SrOs2Si2 (I4/mmm) was studied in r²SCAN, where its average volume per atom equals 18.2 Å³ per atom.

TiFeRhAl (F-43m) (temperature: 300, bands: hse06, carriers: electrons, doping: 19) was studied in strained cells' levels (r2SCAN, without spin-orbit coupling), where its electron deformation potential equals 1.9 eV.

Within r²SCAN, rhombohedral Zr4BeB3N2 (R3m) is found to have a r2SCAN electron-phonon resistivity at 300 K in the lowest-resistivity direction of 16.14 micro-ohm cm, a maximum-to-minimum directional resistivity ratio from the r²SCAN functional of 1.73, a phonon-limited electrical resistivity at 77 K from the Ziman formula of 1.49 micro-ohm cm, a temperature coefficient of the phonon-limited resistivity at 300 K in r2SCAN of 0.470 % per K, a Drude momentum relaxation time at T = 300 K calculated with r²SCAN of 9.2 fs and a plasma energy ħω_p (r2SCAN) of 4.88 eV.

ScSbO4 (I-4m2) was studied in r²SCAN, where its bulk elastic modulus equals 163 GPa.

Within G₀W₀@r2SCAN, Po2Te (P-3m1) is found to have a τe at 2 eV (G₀W₀) of 5.1 fs, an electron λ_inel (2 eV, G₀W₀) of 6.1 nm, an electron λ_inel (5 eV, G₀W₀) of 6.3 nm, a quasihole lifetime at 2 eV from one-shot GW of 6.1 fs and a hole λ_inel (2 eV, G₀W₀) of 8.8 nm.

Within r²SCAN, monoclinic Ba8In8O19 (Cm) is found to have an average volume per atom of 17.4 Å³ per atom.

SnSbTe (P4/nmm) was studied in r2SCAN+rVV10, for the best-conducting or the mean polarisation (remark: above a zero of ε1 at 5.44 eV that is too damped to count), where its first plasmon energy Ep (best-conducting or mean polarisation) equals 15.43 eV.

tetragonal ZnSiTeO6 (P4_2nm) was studied in r²SCAN, where its net magnetic moment μ equals 0.00 Bohr magnetons per atom.

Within Boltzmann equation in r2SCAN, with Co's mass set to 27, delafossite CuCoO2 (temperature: 300, mass of: Co, mass: 27.0) is found to have a r2SCAN Boltzmann-transport lattice thermal conductivity κ_lat at 300 K, averaged over x, y and z, with the mass of one element artificially changed of 105.82 W/m·K, a largest eigenvalue of κ_lat (r2SCAN, phonon BTE, T = 300 K, one element's mass altered) of 112.73 W/m·K, a smallest principal component of the lattice thermal conductivity tensor at 300 K from the Boltzmann transport equation with r²SCAN and a modified mass for one element of 92.02 W/m·K, a ratio of maximum to minimum directional lattice thermal conductivity at 300 K from the Boltzmann transport equation with r2SCAN and an altered atomic mass for one element of 1.23, a direction-averaged κL at 300 K without isotope scattering (r2SCAN phonon BTE, modified atomic mass for one element) of 108.25 W/m·K and a r²SCAN BTE mode-averaged phonon linewidth normalized by frequency at 300 K with mass substitution on one element of 1.60 %.

Within r²SCAN, orthorhombic ZrPdSb (Pnma) is found to have a ρ of 8.97 g/cc, a cohesive energy per atom of 4.92 eV per atom and an electronic DOS g(EF) of 0.41 per eV per atom.

CdZnAsP (P212121) (temperature: 600, bands: hse06, carriers: holes, doping: 19) was studied in perturbation theory (r2SCAN), where its ε∞ used in AMSET equals 15.4.

Within r2SCANh, tetragonal LiAlAs2 (P-42_1m) is found to have a calculated minimum direct band gap of 2.19 eV and a ρ of 3.36 g/cc.

Within Boltzmann equation in r2SCAN+U, CuPtO2 (Pmna) (temperature: 300) (remark: without scattering by spins) is found to have a r2SCAN+U direction-averaged lattice thermal conductivity κL at 300 K of 51.5 W/m·K, a κ_lat along the lowest-conductivity axis (T = 300 K, BTE, r²SCAN+U) of 41.67 W/m·K and a κ_lat anisotropy ratio (max/min) at 300 K from BTE calculations using r2SCAN with a Hubbard U correction of 1.38.

rhombohedral MgGa6SiO12 (R-3) was studied in r²SCAN, where its average volume per atom equals 9.7 Å³ per atom.

rhombohedral CsLaS2 (R-3m) was studied in r2SCAN+rVV10, where its ρ equals 4.32 g/cc, its formation energy with respect to competing phases equals -128 meV per atom and its cohesive energy per atom equals 4.98 eV per atom.

Within Boltzmann equation in PET-MAD, on a structure that the potential relaxed and DFT didn't, orthorhombic Rb2SnTe4 (Pnma) (temperature: 300) is found to have a Tr(κL)/3 at 300 K (BTE, ML interatomic potential) of 0.23 W/m·K, a lattice thermal conductivity along the most conductive direction at 300 K from the Boltzmann transport equation with a machine-learned potential of 0.30 W/m·K, a lattice thermal conductivity along the least conductive direction at 300 K (BTE, machine-learned potential) of 0.18 W/m·K, a max/min LTC anisotropy at 300 K (MLIP-BTE) of 1.66, an average isotopically pure lattice thermal conductivity at 300 K (BTE, machine-learning potential) of 0.23 W/m·K and a mean frequency-normalised phonon linewidth at 300 K from MLIP-based Boltzmann transport of 6.70 %.